Task: estimate the r2SCAN result for the Ga-O pair (Ga on Si's site and O off-centre on a vacant Ni site) in nickel monosilicide (NiSi) in Pnma, no. 62 (MnP-type, supercell with 96 lattice sites) (remark: not checked against measurements; may include binding to the vacancy beside O; only an order of magnitude, with no vibrational entropy).
Answer: base-10 logarithm of the mass-action constant for pair formation at 100 °C (dilute solution, concentrations per host atom) 3.1 and base-10 logarithm of the mass-action constant for pair formation at 400 °C (dilute solution, concentrations per host atom) 2.1

Task: estimate the r2SCAN result for the Cl-F pair (Cl off-centre on a vacant Ru site and F off-centre on a vacant Ru site) in ruthenium (Ru) in P6_3/mmc, no. 194 (periodic simulation cell of 96 sites) (remark: not checked against measurements; may include binding to the vacancies beside the guests; the two sharing one site, which wasn't tried, may be lower; only an order of magnitude, with no vibrational entropy).
Answer: base-10 logarithm of the mass-action constant for pair formation at 100 °C (dilute solution, concentrations per host atom) 20.4 and base-10 logarithm of the mass-action constant for pair formation at 400 °C (dilute solution, concentrations per host atom) 11.6

Task: estimate the PBEsol on rescaled r2SCAN geometries result for the H-O pair (interstitial H and O off-centre on a vacant Ni site) in nickel monoaluminide (NiAl) in Pm-3m, no. 221 (CsCl-type, supercell with 108 lattice sites) (remark: not checked against measurements; the lone H has another site of nearly the same energy; may include binding to the vacancy beside O; only an order of magnitude, with no vibrational entropy).
Answer: base-10 logarithm of the mass-action constant for pair formation at 100 °C (dilute solution, concentrations per host atom) 4.7 and base-10 logarithm of the mass-action constant for pair formation at 400 °C (dilute solution, concentrations per host atom) 2.6

Task: estimate the PBEsol on rescaled r2SCAN geometries result for the Cl-Cl pair (Cl on Mo's site) in Mo in Im-3m (108-site supercell) (remark: not checked against measurements; the two sharing one site, which wasn't tried, may be lower; only an order of magnitude, with no vibrational entropy).
Answer: base-10 logarithm of the mass-action constant for pair formation at 100 °C (dilute solution, concentrations per host atom) 10.7 and base-10 logarithm of the mass-action constant for pair formation at 400 °C (dilute solution, concentrations per host atom) 6.0

Q: What does PBEsol on rescaled r2SCAN geometries give for the Mn-N pair (Mn on Co's site and interstitial N) in cobalt (Co) in Fm-3m, no. 225 (periodic simulation cell of 108 sites) (remark: not checked against measurements; the functionals find different magnetic states; only an order of magnitude, with no vibrational entropy)?
A: The base-10 logarithm of the mass-action constant for pair formation at 100 °C (dilute solution, concentrations per host atom) is 4.7 and the base-10 logarithm of the mass-action constant for pair formation at 400 °C (dilute solution, concentrations per host atom) is 3.0.

Q: What does PBEsol on rescaled r2SCAN geometries give for the Mn-S pair (Mn on Cu's site and S on Cu's site) in copper (Cu) in Fm-3m, no. 225 (periodic simulation cell of 108 sites) (remark: not checked against measurements; only an order of magnitude, with no vibrational entropy)?
A: The base-10 logarithm of the mass-action constant for pair formation at 100 °C (dilute solution, concentrations per host atom) is 2.7 and the base-10 logarithm of the mass-action constant for pair formation at 400 °C (dilute solution, concentrations per host atom) is 2.1.

Q: What does RPBE on rescaled r2SCAN geometries give for the Ti-H pair (Ti on Al's site and interstitial H) in aluminum (Al) in Fm-3m, no. 225 (periodic simulation cell of 108 sites) (remark: not checked against measurements; only an order of magnitude, with no vibrational entropy)?
A: The base-10 logarithm of the mass-action constant for pair formation at 100 °C (dilute solution, concentrations per host atom) is 4.5 and the base-10 logarithm of the mass-action constant for pair formation at 400 °C (dilute solution, concentrations per host atom) is 2.9.